DFT results

With LDA, we obtain for B1 magnesium selenide (-1% uniaxial deformation along [111]) an energy relative to the unstrained cell of 0.676 meV/atom and a uniaxial stress, positive in tension of -1.077 GPa.
Calculations on WAlO4 in C2/m (+2% (001) biaxial strain, out-of-plane dimension fixed) with PET-OMAD-S+D3(BJ) (machine-learned potential) yield an energy relative to the unstrained cell of 13.25 meV/atom and a mean in-plane stress, positive in tension of 10.48 GPa.
With vdW-DF3-opt1, we obtain for SrPtTeO6 in P312 (-4.5% biaxial strain in the (0001) plane, other dimensions held) an energy relative to the unstrained cell of 66.73 meV/atom and a mean in-plane stress, positive in tension of -17.96 GPa.
With PBEsol+D3, we obtain for K2PbSe2O8 in R-3m (-2.4% (11-20) biaxial strain, out-of-plane dimension fixed) an energy relative to the unstrained cell of 6.056 meV/atom and a mean in-plane stress, positive in tension of -2.996 GPa.
Calculations on In3AlP2As2 in P3m1 (ε = -4.5% along [1-100], all other strain components zero) with CHGNet 0.3.0 (machine-learned potential) yield an energy relative to the unstrained cell of 9.049 meV/atom and a uniaxial stress, positive in tension of -2.704 GPa.
Calculations on Sc4Se3SCl4 in Fmm2 (+1% biaxial strain in the (001) plane) with rVV10 yield an energy relative to the unstrained cell of 1.863 meV/atom and a mean in-plane stress, positive in tension of 1.196 GPa.
With CHGNet 0.3.0 (machine-learned potential), we obtain for TeSe3O12 in P2 (+4.5% shear, axes [001] and [010]) an energy relative to the unstrained cell of 2.882 meV/atom and a shear stress of 1.745 GPa.
With PET-OMat-S (machine-learned potential), we obtain for LuNi2Si2 in I4/mmm (ε = +2% along [100], all other strain components zero) an energy relative to the unstrained cell of 4.111 meV/atom and a uniaxial stress, positive in tension of 4.522 GPa.
With MACE-MPA-0 (machine-learned potential), we obtain for TiGeSi2O8 in Immm (+1.6% (001) biaxial strain) an energy relative to the unstrained cell of 9.970 meV/atom and a mean in-plane stress, positive in tension of 10.61 GPa.
Calculations on γ-germanium nitride (+3% uniaxial deformation along [111]) with r²SCAN yield an energy relative to the unstrained cell of 14.68 meV/atom and a uniaxial stress, positive in tension of 15.59 GPa.
Calculations on Rb2HgO2 in I4/mmm (-3% (110) biaxial strain, out-of-plane dimension fixed) with PET-OMat-S+D3(BJ) (machine-learned potential) yield an energy relative to the unstrained cell of 11.99 meV/atom and a mean in-plane stress, positive in tension of -2.857 GPa.
With LDA, we obtain for ScInAl2N4 in R-3m (-1.2% (0001) biaxial strain) an energy relative to the unstrained cell of 5.321 meV/atom and a mean in-plane stress, positive in tension of -7.088 GPa.
Calculations on Sr2Ca2Mg2AsP3 in Cm (+2.25% shear, axes [001] and [010]) with r²SCAN yield an energy relative to the unstrained cell of 1.606 meV/atom and a shear stress of 0.905 GPa.
With GFN1-xTB (tight binding), we obtain for alpha-tin in Fd-3m (-3% uniaxial deformation along [110]) an energy relative to the unstrained cell of 5.556 meV/atom and a uniaxial stress, positive in tension of -1.712 GPa.
With GGA-PBEsol, we obtain for MgZrN2 in R-3m (-1% (0001) biaxial strain) an energy relative to the unstrained cell of 3.831 meV/atom and a mean in-plane stress, positive in tension of -5.266 GPa.
With GGA-PBEsol, we obtain for SnGeSi6 in Pmm2 (+1.5% shear, axes [010] and [001]) an energy relative to the unstrained cell of 0.953 meV/atom and a shear stress of 0.930 GPa.
With LDA, we obtain for BiSbV2O8 in P2 (+4.5% (100) biaxial strain) an energy relative to the unstrained cell of 16.45 meV/atom and a mean in-plane stress, positive in tension of 3.711 GPa.
With r²SCAN, we obtain for Zn4As2IBr in I-4 (+1.6% biaxial strain in the (100) plane) an energy relative to the unstrained cell of 2.053 meV/atom and a mean in-plane stress, positive in tension of 0.772 GPa.
Calculations on epsilon-bismuth oxide (-3% (100) biaxial strain) with MACE-MPA-0 (machine-learned potential) (remark: doubtful: it relaxed to a cell whose proportions differ from the given one's by over 8%) yield an energy relative to the unstrained cell of 7.092 meV/atom and a mean in-plane stress, positive in tension of -1.883 GPa.
Calculations on Sr2Mg2SiGe in P4mm (-2.25% uniaxial strain along [110], other dimensions held) with PET-OMAD-S (machine-learned potential) yield an energy relative to the unstrained cell of 3.602 meV/atom and a uniaxial stress, positive in tension of -2.111 GPa.
With r²SCAN, we obtain for Sn6SiO8 in F-43m (+1.12% shear, axes [110] and [001]) an energy relative to the unstrained cell of -6.304 meV/atom and a shear stress of 0.198 GPa.
Calculations on InAlPAs in P3m1 (-4.5% uniaxial deformation along [1-100]) with PET-OMat-S (machine-learned potential) yield an energy relative to the unstrained cell of 14.44 meV/atom and a uniaxial stress, positive in tension of -4.003 GPa.
With r²SCAN, we obtain for anhydrite (calcium sulfate) (-1.6% uniaxial deformation along [100]) an energy relative to the unstrained cell of 1.385 meV/atom and a uniaxial stress, positive in tension of -2.239 GPa.
Calculations on 3R-silver indium oxide (-1% uniaxial deformation along [11-20]) with r²SCAN yield an energy relative to the unstrained cell of 0.775 meV/atom and a uniaxial stress, positive in tension of -1.443 GPa.